DFT results

Q: What does r2SCAN give for Zr3Ni4Ge2Si2 (space group Immm) (+3% biaxial strain in the (010) plane)?
A: The longest distance from Si to its first shell of neighbours is 2.395 Å and the strain normal to the (010) plane is -2.055 %.

Q: What does r2SCAN give for Ti₂PdNiSi₄ (space group Pm) (-2.4% [010] uniaxial strain)?
A: The longest distance from Si to its first shell of neighbours is 3.073 Å and the mean transverse strain is 1.458 %.

Task: estimate the HSE06 result for Si (space group C2/m) (ε_biax = +1.2% in the (010) plane).
Answer: longest distance from Si to its first shell of neighbours 2.432 Å and strain normal to the (010) plane -0.533 %

Q: What does r2SCAN give for Ge₅Si₇C₄ (space group Pm) (pressure: 10 GPa)?
A: The longest distance from Si to its first shell of neighbours is 2.325 Å and the change in volume is -7.158 %.